DFT results

An As-vacancy complex (As(Ge)–Va(Ge)) in diamond-cubic germanium (at the measured lattice, charge -2, spin 1/2, about Cs symmetry, nucleus: Ge with 4 Ge at 2.45 to 2.46 Å, 4.31 Å from the atom with the most spin, mean of 2 alike) was studied in r2SCAN on HSE06 geometries (remark: probably depends on the cell's size; sensitive to the k-mesh; the isotropic part lacks core polarization), where its isotropic ⁷³Ge hyperfine constant equals -4.56 MHz and its anisotropic ⁷³Ge hyperfine coupling constant b (A∥ = a + 2b) equals -1.04 MHz.